| Formula | Symmetry | Case | Theory | Remark | Result |
|---|---|---|---|---|---|
| hexagonal Gd2O3 | P-3m1 | - | r2SCAN meta-GGA | - | first-neighbor distance r(Gd–O) 2.24 angstrom |
| Mo2SeS3 | P3m1 | - | r²SCAN+rVV10 | - | thermal expansion coefficient along the a axis at 300 K 6.4 ×10⁻⁶ K⁻¹; αb (300 K) 6.4 ×10⁻⁶ K⁻¹; linear thermal expansion coefficient along the c axis at 300 K 9.8 ×10⁻⁶ K⁻¹ |
| Be2(BO3)(OH)·H2O | P1 | at 300 K | r²SCAN+rVV10 | - | κ_lat (a axis) 12 W/m-K; lattice thermal conductivity along [010] 11 W/m-K; lattice part of the thermal conductivity along c 5.8 W/m-K |
| wolframite-type InVO4 | P2/c | - | HSE06 hybrid DFT | - | clamped-ion dielectric permittivity ε(∞) 5.47; refractive index n 2.34; double refraction 0.163; normal-incidence reflectance below the band gap 0.161; electronic dipole polarizability 9.41 Å³ per formula unit |
| CeCrS3 | Pnma | at 600 K | r2SCAN meta-GGA | - | lattice thermal conductivity κL 2.3 W/m-K; isotope-pure lattice thermal conductivity (LTC) 2.3 W/m-K; phonon thermal conductivity for a grain size of 100 nm 1.9 W/m-K; thermal diffusivity α (lattice only) 1.1 mm²/s; volumetric heat capacity at constant volume 2.08 MJ/(m³ K); Cv-weighted anharmonic phonon linewidth as % of frequency 2.4 |
| CoFe2P3O12 | R-3c | - | r²SCAN+U | without LO-TO splitting | highest-frequency Γ mode without LO–TO splitting 1193 1/cm |
| ZnNa2Ge | Cmcm | p-type carriers | r²SCAN with spin–orbit coupling | The undoped crystal's own electrons and holes change the coefficient by 10 μV/K or more up to 10²⁰ per cm³ at 300 K, up to 10²⁰ at 600 K and up to 10²⁰ at 900 K, and the second set's often at heavier doping and lower temperature too. Those values, of which some even have their sign reversed, hang on the overlap, and on giving electrons and holes the same relaxation time. r2SCAN can close a real gap. HSE06 gives these bands no gap | thermopower S with 1e+18 carriers/cm³ at 600 K -48 μV/K; thermopower S with 1e+19 carriers/cm³ at 600 K -45 μV/K; thermopower S with 1e+20 carriers/cm³ at 600 K -11 μV/K; thermopower S with 1e+21 carriers/cm³ at 600 K 56 μV/K |
| LaHBr2 | P63/mmc | electrons as charge carriers | r²SCAN with spin–orbit coupling | The electrons are so heavy that they may hop rather than move in bands, which the calculation assumes | thermopower S with 1e+18 carriers/cm³ at 300 K -770 μV/K; thermopower S with 1e+19 carriers/cm³ at 300 K -572 μV/K; thermopower S with 1e+20 carriers/cm³ at 300 K -374 μV/K; thermopower S with 1e+21 carriers/cm³ at 300 K -184 μV/K |
| Co3Mg2O8 | P-1 | - | r²SCAN+U | - | rms displacement of O along the a axis at 298 K 0.070 angstrom; r.m.s. amplitude of vibration of oxygen parallel to the b axis at 298 K 0.069 angstrom; 298 K rms displacement ⟨u_c²⟩^(1/2) of oxygen atoms 0.072 angstrom |
| PtNa2F6 | P321 | at 300 K | r2SCAN meta-GGA | - | lattice thermal conductivity κL 0.98 W/m-K; isotope-pure lattice thermal conductivity (LTC) 0.99 W/m-K; phonon thermal conductivity for a grain size of 100 nm 0.86 W/m-K; thermal diffusivity α (lattice only) 0.40 mm²/s; volumetric heat capacity at constant volume 2.45 MJ/(m³ K); Cv-weighted anharmonic phonon linewidth as % of frequency 6.9 |
| PbTm3C | Pm-3m | - | r2SCAN meta-GGA | - | upper limit of the phonon spectrum 530 1/cm; phonon band centre 171 1/cm; Debye temp. (from avg. phonon frequency) 328 K; largest phonon DOS gap 220 1/cm; energy of zero-point lattice vibrations 31.8 meV atom⁻¹; cv at 298 K 0.158 kJ/(kg K) |
| Ga7BN8 | Cm | p-type carriers | HSE06 with spin–orbit coupling | - | thermopower S with 1e+18 carriers/cm³ at 300 K 615 μV/K; thermopower S with 1e+19 carriers/cm³ at 300 K 417 μV/K; thermopower S with 1e+20 carriers/cm³ at 300 K 226 μV/K; thermopower S with 1e+21 carriers/cm³ at 300 K 84 μV/K |
| InAlO3 | P63/mmc | electrons | HSE06 with spin–orbit coupling | - | thermopower S with 1e+18 carriers/cm³ at 600 K -427 μV/K; thermopower S with 1e+19 carriers/cm³ at 600 K -234 μV/K; thermopower S with 1e+20 carriers/cm³ at 600 K -85 μV/K |
| AgGeTeO6 | C2/c | at 300 K | r2SCAN meta-GGA | - | grain-interior phonon thermal conductivity parallel to a at 100 nm grain size 7.8 W/m-K; lattice thermal conductivity along the b axis within a single 100 nm grain 7.9 W/m-K; c-axis lattice thermal conductivity of a single 100 nm grain 2.8 W/m-K |
| NaSr4Sb3O12 | P21/c | - | r2SCAN meta-GGA | - | Na-projected mean phonon frequency 268 1/cm; Sr-projected mean phonon frequency 131 1/cm; Sb-projected mean phonon frequency 234 1/cm; O-projected mean phonon frequency 406 1/cm |
| AlGaP2 | P-4m2 | - | r2SCAN meta-GGA | - | vibrational free energy at 50 K 52 meV atom⁻¹; vibrational free energy at 100 K 50 meV atom⁻¹; vibrational free energy at 200 K 39 meV atom⁻¹; vibrational free energy at 298 K 20 meV atom⁻¹; vibrational free energy at 600 K -79 meV atom⁻¹; vibrational free energy at 1000 K -268 meV atom⁻¹ |
| FeMnS2 | P-4m2 | at 300 K | r²SCAN+rVV10 | - | upper cut-off frequency enclosing 50% of the integrated spectral thermal conductivity κ(ω) for 100 nm grains 67 1/cm; upper cut-off frequency enclosing 90% of the integrated spectral thermal conductivity κ(ω) for 100 nm grains 157 1/cm |
| Rb2P2S6 | Immm | - | r²SCAN+rVV10 | - | rms displacement of Rb along the a axis at 298 K 0.169 angstrom; r.m.s. amplitude of vibration of rubidium parallel to the b axis at 298 K 0.165 angstrom; 298 K rms displacement ⟨u_c²⟩^(1/2) of rubidium atoms 0.171 angstrom; rms displacement of P along the a axis at 298 K 0.135 angstrom; r.m.s. amplitude of vibration of phosphorus parallel to the b axis at 298 K 0.152 angstrom; 298 K rms displacement ⟨u_c²⟩^(1/2) of phosphorus atoms 0.127 angstrom |
| Li5CrCl8 | Cmmm | - | r²SCAN+U | - | rms displacement of Li along the a axis at 298 K 0.171 angstrom; r.m.s. amplitude of vibration of lithium parallel to the b axis at 298 K 0.169 angstrom; 298 K rms displacement ⟨u_c²⟩^(1/2) of lithium atoms 0.160 angstrom; rms displacement of Cr along the a axis at 298 K 0.108 angstrom; r.m.s. amplitude of vibration of chromium parallel to the b axis at 298 K 0.098 angstrom; 298 K rms displacement ⟨u_c²⟩^(1/2) of chromium atoms 0.101 angstrom |
| InAgY2 | Fm-3m | - | r2SCAN meta-GGA | - | superconducting transition temperature for μ* = 0.10 0.21 K; superconducting transition temperature for μ* = 0.16 0.00 K |
| Sc7CoBr12 | R-3 | p-type carriers | HSE06 with spin–orbit coupling | - | thermopower S with 1e+18 carriers/cm³ at 600 K 372 μV/K; thermopower S with 1e+19 carriers/cm³ at 600 K 512 μV/K; thermopower S with 1e+20 carriers/cm³ at 600 K 361 μV/K; thermopower S with 1e+21 carriers/cm³ at 600 K 160 μV/K |
| BaTeS3 | Pna21 | - | r²SCAN and r²SCAN+rVV10 | - | low-frequency dielectric constant 12.5 |
| phenakite-type GaLiSiO4 | - | - | r2SCAN meta-GGA | - | max. polar LO freq. 1054 1/cm |
| BaCu2Se2 | Pnma | - | r2SCAN meta-GGA | - | hull distance 1 meV atom⁻¹; cohesive energy Ec 4.03 eV per atom; density ρ 6.47 g/cm³ |